Computed values

Within HSE06, a V_O–N complex near the m-HfO$_2$(001)/a-SiO$_2$ interface (z = 2.5 Å into m-HfO$_2$, with z = 0 at interface 1) (remark: one site in one model; this method missed its lab check) is found to have an isotropic 14N hyperfine parameter at the most spin-polarized atom in charge state +4 of 33.6 MHz.

O-site N near the a-Al$_2$O$_3$/a-In$_3$GaZn$_2$O$_8$ interface (interface 1, depth 0.2 Å into a-Al$_2$O$_3$, 3 aluminum neighbors) was studied in HSE06 (remark: one site in one model; this method missed its lab check), where its isotropic 14N hyperfine parameter at the most spin-polarized atom in charge state +2 equals 30.4 MHz.

Within HSE06, a Ga dangling bond (backed by three N) with added NH2 near the interface of Al2SiO5 on GaN(0001) (0.8 Å into the GaN from interface 1, the Ga face, (0001), of GaN against Al2SiO5) (remark: one site in one model; its depth differs with its charge; this method missed its lab check) is found to have an isotropic 14N hyperfine parameter at the most spin-polarized atom in charge state +1 of 46.9 MHz.

N_O close to the SiO$_2$–Si$_3$N$_4$ interface (interface 2, depth 1.4 Å into a-SiO$_2$, 2 silicon neighbors) was studied in HSE06 (remark: one site in one model; this method missed its lab check), where its isotropic 14N hyperfine parameter at the most spin-polarized atom in charge state 0 equals 27.8 MHz.

Within HSE06, a Ga vacancy near the interface of pseudomorphic Al0.25Ga0.75N on GaN(0001) (3.6 Å into the GaN from interface 1, the Ga face, (0001), of GaN against Al0.25Ga0.75N, at a site bonded to 4 N) (remark: one site in one model; the defect moves or rebonds away from this site; this method missed its lab check) is found to have an isotropic 14N hyperfine parameter at the most spin-polarized atom in charge state +2 of 66.3 MHz.

N_O + H near the interface of amorphous HfO$_2$ on amorphous In$_2$O$_3$ (d$_{int}$ = 0.6 Å (in a-In$_2$O$_3$, from interface #1)) was studied in HSE06 (remark: one site in one model; the passivant doesn't stay bonded at the defect; this method missed its lab check), where its isotropic 14N hyperfine parameter at the most spin-polarized atom in charge state +3 equals 27.9 MHz.

Within HSE06, N on O's site with added H near the interface of amorphous Al2O3 on β-Ga2O3(-201) (site 5.9 Å deep in the β-Ga$_2$O$_3$ layer from interface 1) (remark: one site in one model; its depth differs with its charge; this method missed its lab check) is found to have an isotropic 14N hyperfine parameter at the most spin-polarized atom in charge state +1 of 25.4 MHz.

Within HSE06, V_Al near the interface of coherently strained Al$_{0.5}$Ga$_{0.5}$N on GaN(0001) (4.1 Å into Al$_{0.5}$Ga$_{0.5}$N from interface 1, Ga-face (0001) GaN against Al$_{0.5}$Ga$_{0.5}$N, site bonded to 4 N) (remark: one site in one model; this method missed its lab check) is found to have an isotropic 14N hyperfine parameter at the most spin-polarized atom in charge state -2 of 34.5 MHz.

N on O's site near the interface of amorphous Al2O3 on amorphous InGa3Zn2O8 (2.5 Å into the amorphous InGa3Zn2O8 from interface 1, at a site bonded to 2 Ga + 2 Zn) was studied in HSE06 (remark: one site in one model; this method missed its lab check), where its isotropic 14N hyperfine parameter at the most spin-polarized atom in charge state +3 equals 24.5 MHz.

Within HSE06, an O vacancy next to 2 substitutional N on 2 neighboring O sites, near the interface of amorphous HfO$_2$ on amorphous InGaZn$_4$O$_7$ (d$_{int}$ = 0.6 Å (in a-InGaZn$_4$O$_7$, from interface #1)) (remark: one site in one model; this method missed its lab check) is found to have an isotropic 14N hyperfine parameter at the most spin-polarized atom in charge state +5 of 15.1 MHz.

N on O's site with added H near the interface of amorphous SiO2 on amorphous InGaZnO4 (6.3 Å into the amorphous InGaZnO4 from interface 2) was studied in HSE06 (remark: one site in one model; the passivant doesn't stay bonded at the defect; this method missed its lab check), where its isotropic 14N hyperfine parameter at the most spin-polarized atom in charge state +3 equals 39.8 MHz.

a vacancy on the Ga site near the interface of SiO$_2$ on both polar surfaces of GaN (3.9 Å inside GaN from its N-polar (000-1) interface with SiO$_2$ (interface 2), bonded to 4 N) was studied in HSE06 (remark: one site in one model; this method missed its lab check), where its isotropic 14N hyperfine parameter at the most spin-polarized atom in charge state -1 equals 17.7 MHz.

Within HSE06, a vacancy on the Ga site near the interface of Si$_3$N$_4$ on both polar surfaces of Al$_{0.25}$Ga$_{0.75}$N (depth 5.8 Å into Al$_{0.25}$Ga$_{0.75}$N from interface 1 (metal-face Al$_{0.25}$Ga$_{0.75}$N(0001)/Si$_3$N$_4$ interface), bonded to 4 N) (remark: one site in one model; this method missed its lab check) is found to have an isotropic 14N hyperfine parameter at the most spin-polarized atom in charge state -2 of 37.9 MHz.

N-on-O substitution close to the Al$_2$O$_3$/GaN(0001) heterointerface (interface 1 between GaN (Ga face, (0001)) and amorphous Al$_2$O$_3$, 4.7 Å into the Al$_2$O$_3$, 3 Al nearest neighbours) was studied in HSE06 (remark: one site in one model; this method missed its lab check), where its isotropic 14N hyperfine parameter at the most spin-polarized atom in charge state 0 equals 21.4 MHz.

Within HSE06, V_Ga near the HfO$_2$/(0001)-oriented GaN interface (GaN side of interface 1, the Ga-face (0001) of GaN facing HfO$_2$, 6.1 Å in, 4 N neighbours) (remark: one site in one model; this method missed its lab check) is found to have an isotropic 14N hyperfine parameter at the most spin-polarized atom in charge state -2 of 38.1 MHz.

near-interface V_N, Si$_3$N$_4$ on the polar faces of GaN (interface 2 between GaN (N face, (000-1)) and amorphous Si$_3$N$_4$, 3.7 Å into the Si$_3$N$_4$, 3 Si nearest neighbours) was studied in HSE06 (remark: one site in one model; the carrier is trapped on other atoms nearby; this method missed its lab check), where its isotropic 14N hyperfine parameter at the most spin-polarized atom in charge state 0 equals 27.5 MHz.